First-principles data

TiSi2O6 (amorphous), one Kr atom, at rest in the deepest energy well of a single cell, centered 3.24 Å from the closest atom of the undisturbed matrix, with a closest contact of 3.35 Å between Kr and O by r2SCAN+rVV10 (remark: a learned potential made the glass; bonds of the glass change) → net atomic charge on Kr (Bader) 0.01 e, maximum displacement magnitude among the glass matrix atoms 0.72 Å, strain energy of the glass network 0.02 eV